| compound | symmetry | functional | surface energy weighted by Wulff facet area fractions [J m-2] | area fraction of the dominant facet family in the Wulff shape [%] | Wulff shape flatness | particle elongation (Gibbs–Wulff construction) | sphericity of the equilibrium crystal shape | ΔE<sub>f</sub> (5 nm particle) [eV per atom] |
|---|---|---|---|---|---|---|---|---|
| orthorhombic HgGd<sub>2</sub> | #62 | r2SCAN+rVV10 | 1.18 | 18 | 1.004 | 1.02 | 0.96 | -0.156 |